DFT results

crystal	space group	system	theory	electron effective mass [m_e]
GaAl2As3	P3m1	+1.2% biaxial strain in the (0001) plane	r2SCAN	0.11